DFT results

[SevenNet-0 (machine-learned potential)] intermetallic Ti3Mo3Al2(10-10) surface (R32), thickness t = 8.1 Å: E_surf = 2.07 J/m^2